First-principles data

- HI* → H* + I* on CH₂CHCH₂-precovered Rh(111) (3.0 CH₂CHCH₂/nm²), periodic surface cell of 1.01 square nanometres: harmonic transition-state theory on optB88-vdW//rev-vdW-DF2 (remark: the same calculation in rev-vdW-DF2 missed its lab check on clean surfaces' barriers; an adsorbed state may be short-lived; the saddle is mainly another motion than the bond's breaking) 200 °C forward rate constant, log10(k/s⁻¹) 11.4, 300 °C forward rate constant, log10(k/s⁻¹) 11.5, 400 °C forward rate constant, log10(k/s⁻¹) 11.6
- conversion of adsorbed HCOOH to adsorbed COOH plus adsorbed hydrogen on Ru(0001) covered beforehand by 1.3 DMPD per nm², 1.59 nm² cell, dmpd: 2,4-dimethylpentadienyl: harmonic transition-state theory on rev-vdW-DF2 (remark: this method missed its lab check on clean surfaces' barriers; the saddle has no imaginary mode on a rigid slab) 200 °C forward rate constant, log10(k/s⁻¹) 10.0, 300 °C forward rate constant, log10(k/s⁻¹) 10.4, 400 °C forward rate constant, log10(k/s⁻¹) 10.6, log10 k_b (s⁻¹ per site, unit coverages) at 300 °C 2.9